* t-Hf₀.₅Zr₀.₅O₂ (110) slab in vacuum (P42/nmc, 4 cation layers), hkl for a 3.6 × 3.6 × 5.2 Å cell, Hf/Zr planes alternating, 2 × (O → 2 F) per face per 26 Å²: r2SCAN+rVV10 (remark: not checked against measurements; the film left that phase as it relaxed, and what it became depends on the search) surface excess stress per side of the slab, parallel to the 5.06 Å cell axis (negative if compressive) -3.86 N/m, surface excess stress per side of the slab, at right angles to the 5.06 Å cell axis (negative if compressive) -5.65 N/m, magnitude of the shear component of the excess stress per face along the 5.06 Å axis 0.00 N/m